DFT results

We ran a mean-field microkinetic model on r2SCAN+rVV10//rev-vdW-DF2 (worse than guessing on published processes) on thermal ALD growth of Ir on Ir(111) with [(η⁵-C5H4Et)Ir(CO)2] in the first half-cycle and N2O in the second (doses: 10 Pa for 2 s then 100 Pa for 10 s, with 5 s purges) (remark: this model missed its lab check; the precursor already loosens a ligand as it lands; the model has no sink for the precursor's carbon, so any that stays limits growth; no sign that the precursor is stable; near this end, may be a numerical spike; near this end, growth that counts as self-limited may still rise with the dose) and found that its upper temperature limit of the ALD window (scanned from 50 to 400 °C) is 400 °C.

When thermal ALD of ruthenium films on Ru(0001) from Ru3(CO)12, with O3 as the second reactant (doses: 10 Pa for 2 s then 100 Pa for 10 s, with 5 s purges) is calculated with a mean-field microkinetic model on optB88-vdW//rev-vdW-DF2 (worse than guessing on published processes) (remark: this model missed its lab check; the model has no sink for the precursor's carbon, so any that stays limits growth; no sign that the precursor is stable), the upper temperature limit of the ALD window (scanned from 50 to 400 °C) is 75 °C.